Computed values

Calculations on Zr on a lattice site (Zr_C) in diamond (carbon) (charge +1, spin 1/2, about Cs symmetry, nucleus: C with 3 C at 1.46 to 1.53 Å and 1 Zr at 1.90 Å, with the most spin, mean of 2 alike) with DD-PBE0 on HSE06 geometries yield an isotropic ¹³C hyperfine coupling a of 30.1 MHz, an axial ¹³C hyperfine coupling b (A∥ = a + 2b) of 30.7 MHz and a net spin on the atom (in its Voronoi cell) of 0.239 electrons.

With DD-PBE0 on HSE06 geometries, we obtain for B on Si's site next to Mg on Si's site in 4H-SiC [P63mc] (4H polytype, charge 0, spin 3/2, on the quasi-cubic site of Si and the quasi-cubic site of Si, about C1 symmetry, nucleus: C with 1 B at 1.77 Å and 3 Si at 1.89 to 1.90 Å, 2.62 Å from the atom with the most spin) (remark: the ground state is unsure) an isotropic ¹³C hyperfine coupling a of 17.0 MHz, an axial ¹³C hyperfine coupling b (A∥ = a + 2b) of 3.41 MHz and a net spin on the atom (in its Voronoi cell) of 0.111 electrons.